Calculated properties

Q: What does r²SCAN+rVV10 give for the band of the antisymmetric Si-O stretch of O bonded to two Si (one mode per cell) at the reacting site before the step O-SiMe3* + AlMe3 → O-AlMe2* + SiMe4 (earlier: SiMe3(NMe2) binds at O-H and loses NMe2 as HNMe2) on hydroxylated (101) face of α-cristobalite SiO2 with 4.9 OH nm⁻² present as single silanols (1.6 nm² cell)?
A: The avg. bond length (stretching bonds) is 1.626 angstrom and the k_∥ (Cartesian, interatomic, along the bond) is 25.6 eV/Å².